Within r2SCAN on r2SCAN+rVV10 geometries, a surface Ga atom (bonded to 5 O; 4.4 Å below the adsorbate-free surface's top heavy atom) beside intact adsorbed MgCp2 on amorphous InGaZnO4 with 6.9 OH groups/nm² (adsorbed at a surface density of 0.86 × 10¹⁴ per cm²) (remark: one small patch, and a learned potential made the glass; the surface is metastable, as it has a lower form; partly dissociated, with a bond stretched by over 18%; a bond of the surface opens) is found to have a ground-state Bader charge of Ga of 1.93 e and a net Bader charge of the core-ionized gallium atom, core-hole charge included of 2.31 e.
Within ωB97M-V//ωB97X-D3(BJ), the gas-phase dissociation Al(allyl)2⁺ → Al(allyl)⁺ (rearranged) + allyl (remark: not checked against measurements) is found to have a fragmentation energy at 0 K of 2.89 eV.